First-principles data

HSE12 predicts that Zr6NiInGa (No. 174) has a bulk modulus of 117 GPa.

HSE06 predicts that Rb2SeF4Br2 (No. 139) has a theoretical VBM–CBM gap of 2.79 eV.

HSE06 predicts that Sr4NiPtCu2P4 (No. 44) has a theoretical VBM–CBM gap of 0.00 eV.

PET-OMat-S (machine-learned potential) gives CaRh2Zn2B (No. 123) a lowest Γ-point phonon frequency excluding acoustic modes (imaginary reported as negative) of 91.72 1/cm.

HSE06+BSE gives GaNbO4 (I-4) (on the lattice of GaVO4) an exciton binding energy (lowest direct state) of 2.240 eV, a lowest optically allowed excitonic transition energy of 4.655 eV and a real part of the complex refractive index at 589 nm with excitonic effects of 1.749.

PET-OMat-S (machine-learned potential) predicts that RuNiSi2 (No. 99) (remark: without LO-TO splitting) has an ω_max(Γ) of 386 1/cm.

LDA predicts that V4ZnGeC2 (P-6m2) has a heat of formation of -0.49 eV atom⁻¹.

LDA predicts that Mg2La2Pd (No. 139) ((001) in-plane biaxial strain of +3%) has a V/N of 25.9 Å^3/atom.